compound & space group & functional & calculated absorption threshold measured from the band-gap energy [eV] & direct absorption edge (α = 10 μm⁻¹) [eV] & α_dir(589 nm) [per μm] & ideal solar conversion efficiency of a 0.5 micron thick PV cell without phonon-assisted absorption [%] \\
\hline
tetragonal Cs₄AmO₅ & I4 & r2SCAN shifted to the HSE06 gap & 0.02 & 3.91 & 0.00 & 8.0 \\
trigonal Sr₃MgRu₂O₉ & P-3m1 & r2SCAN shifted to the HSE06 gap & 0.30 & 3.00 & 0.00 & 6.8 \\